compound; space group; functional; result; expt.
cubic GeSi7; I2_13, cubic; DFT-r2SCAN; "ρ_calc 2.74 g/cm^3; signed distance to the hull of all other phases (positive above) 3 meV/atom; cohesive energy per atom 4.57 eV atom⁻¹"; -
La5Sn3C; P63/mcm; DFT-r2SCAN; "ρ_calc 6.41 g/cm^3; signed distance to the hull of all other phases (positive above) 47 meV/atom; cohesive energy per atom 4.87 eV atom⁻¹; N(E_F) 0.74 per eV per atom"; -
tetragonal Nb3As; P4_2/n, tetragonal; DFT-r2SCAN; "ρ_calc 8.46 g/cm^3; signed distance to the hull of all other phases (positive above) -29 meV/atom; cohesive energy per atom 6.05 eV atom⁻¹; N(E_F) 0.60 per eV per atom"; -
GdCo2Ge2; I4/mmm; DFT-r2SCAN; "ρ_calc 8.88 g/cm^3; signed distance to the hull of all other phases (positive above) 11 meV/atom; cohesive energy per atom 4.77 eV atom⁻¹; N(E_F) 0.49 per eV per atom"; -
monoclinic Sr3Pb2MgO8; Pm, monoclinic; DFT-r2SCAN; "ρ_calc 6.59 g/cm^3; signed distance to the hull of all other phases (positive above) 79 meV/atom; cohesive energy per atom 4.69 eV atom⁻¹"; -
cubic InAl3As4; P-43m, cubic; DFT-r2SCAN; "ρ_calc 4.27 g/cm^3; signed distance to the hull of all other phases (positive above) 12 meV/atom"; -
orthorhombic InGaGeS; I2_12_12_1, orthorhombic; DFT-r2SCAN; "ρ_calc 4.84 g/cm^3; signed distance to the hull of all other phases (positive above) 41 meV/atom; cohesive energy per atom 3.35 eV atom⁻¹"; -
hexagonal Ba3Sr3Sb2N2; P6_3/mmc, hexagonal; DFT-r2SCAN; "ρ_calc 5.15 g/cm^3; signed distance to the hull of all other phases (positive above) 13 meV/atom; cohesive energy per atom 3.71 eV atom⁻¹"; -
BaFe31; Fm-3m; DFT-r2SCAN; "ρ_calc 7.92 g/cm^3; signed distance to the hull of all other phases (positive above) 157 meV/atom; cohesive energy per atom 4.43 eV atom⁻¹; N(E_F) 0.65 per eV per atom"; -
cubic Sc3Ru4Al; Im-3m, cubic; DFT-r2SCAN; "ρ_calc 7.60 g/cm^3; signed distance to the hull of all other phases (positive above) 11 meV/atom; cohesive energy per atom 5.69 eV atom⁻¹; N(E_F) 0.95 per eV per atom"; -
hemimorphite (Zn4Si2O7(OH)2·H2O); -; DFT-r2SCAN; "ρ_calc 3.48 g/cm^3; signed distance to the hull of all other phases (positive above) 14 meV/atom; cohesive energy per atom 4.51 eV atom⁻¹"; density 3.45 g/cm³ (hemimorphite, specific gravity)
Pd9GaSn2; I4mm; MS2; "ρ_calc 11.39 g/cm^3; N(E_F) 0.34 per eV per atom"; -
trigonal Sr4Ta2O9; P-3c1, trigonal; DFT-r2SCAN; "ρ_calc 6.21 g/cm^3; signed distance to the hull of all other phases (positive above) 42 meV/atom; cohesive energy per atom 6.48 eV atom⁻¹"; -
cubic Fe64PtSi63; Pm-3m, cubic; DFT-r2SCAN; "ρ_calc 7.04 g/cm^3; cohesive energy per atom 4.93 eV atom⁻¹; N(E_F) 0.144 per eV per atom"; -
monoclinic Cu2TiSe3; C2/m, monoclinic; DFT-r2SCAN; "ρ_calc 5.83 g/cm^3; signed distance to the hull of all other phases (positive above) -2 meV/atom; cohesive energy per atom 4.11 eV atom⁻¹"; -
monoclinic Ag2Al2Se3S; C2, monoclinic; DFT-r2SCAN; "ρ_calc 4.72 g/cm^3; signed distance to the hull of all other phases (positive above) 3 meV/atom; cohesive energy per atom 3.71 eV atom⁻¹"; -
hexagonal Ba3GaN3; P6_3/m, hexagonal; DFT-r2SCAN; "ρ_calc 5.43 g/cm^3; signed distance to the hull of all other phases (positive above) -10 meV/atom; cohesive energy per atom 4.03 eV atom⁻¹"; -
tetragonal LaTi2Ir2; I4/mmm, tetragonal; DFT-r2SCAN; "ρ_calc 10.26 g/cm^3; signed distance to the hull of all other phases (positive above) -53 meV/atom; cohesive energy per atom 6.39 eV atom⁻¹; N(E_F) 0.96 per eV per atom"; -
rhombohedral Sc8CN3; R-3m, rhombohedral; r2SCAN+rVV10; "ρ_calc 3.53 g/cm^3; signed distance to the hull of all other phases (positive above) 27 meV/atom; cohesive energy per atom 5.91 eV atom⁻¹; N(E_F) 0.58 per eV per atom"; -
L12 ScPd3; -; DFT-r2SCAN; "ρ_calc 9.64 g/cm^3; signed distance to the hull of all other phases (positive above) -56 meV/atom; cohesive energy per atom 4.95 eV atom⁻¹; N(E_F) 0.59 per eV per atom"; -
rhombohedral CdAl4Sb4S; R3m, rhombohedral; r2SCAN+rVV10; "ρ_calc 4.33 g/cm^3; signed distance to the hull of all other phases (positive above) 17 meV/atom; cohesive energy per atom 3.41 eV atom⁻¹"; -
orthorhombic SrSi; Pnma, orthorhombic; DFT-r2SCAN; "ρ_calc 3.48 g/cm^3; signed distance to the hull of all other phases (positive above) 9 meV/atom; cohesive energy per atom 3.77 eV atom⁻¹; N(E_F) 0.21 per eV per atom"; SrSi (CrB type (CaSi isotype), Cmcm): density 3.47 g/cm³ (single crystal, X-ray density)
orthorhombic La2MgIn3; Fmmm, orthorhombic; r2SCAN+rVV10; "ρ_calc 6.42 g/cm^3; signed distance to the hull of all other phases (positive above) 18 meV/atom; cohesive energy per atom 3.63 eV atom⁻¹; N(E_F) 0.60 per eV per atom"; -
orthorhombic Mn3Al2B2; Cmmm, orthorhombic; DFT-r2SCAN; "ρ_calc 5.22 g/cm^3; signed distance to the hull of all other phases (positive above) 33 meV/atom; cohesive energy per atom 4.53 eV atom⁻¹; N(E_F) 0.38 per eV per atom"; -